[HISS] wurtzite GaN [P63mc], interstitial N, net spin 1 μB at charge 0 and 0 μB at charge -1 (remark: such barriers missed their lab check, and real ones can be far lower): classical capture barrier from the configuration-coordinate curves (electron capture at charge 0) = 0.02 eV, Marcus capture barrier (electron capture at charge 0) = 0.02 eV, classical capture barrier from the configuration-coordinate curves (hole capture at charge -1) = 1.78 eV, Marcus capture barrier (hole capture at charge -1) = 1.60 eV
[DD-r²SCAN] baddeleyite-type hafnia, Mn_Hf center, net spin 3 μB at charge 0 and 4 μB at charge -1 (remark: from an extrapolated curve; such barriers missed their lab check, and real ones can be far lower): classical capture barrier from the configuration-coordinate curves (electron capture at charge 0) = 1.77 eV
[HISS] monoclinic gallium(III) oxide, As_O center, on the O site with 4 Ga neighbours at a mean 2.01 Å, net spin 1 μB at charge +4 and 0 μB at charge +3 (remark: it has rearranged away from the named sites; one charge is never the lowest (negative U); an unsure charge correction; one vibration describes it poorly; the host also self-traps holes; such barriers missed their lab check, and real ones can be far lower): classical capture barrier from the configuration-coordinate curves (hole capture at charge +3) = 0.12 eV, Marcus capture barrier (hole capture at charge +3) = 0.06 eV
[HISS] 4H-silicon carbide [P63mc], Cd_Si center, on the hexagonal site of Si, net spin 2 μB at charge 0 and 1 μB at charge -1 (remark: from an extrapolated curve; such barriers missed their lab check, and real ones can be far lower): classical capture barrier from the configuration-coordinate curves (electron capture at charge 0) = 2.34 eV, classical capture barrier from the configuration-coordinate curves (hole capture at charge -1) = 0.58 eV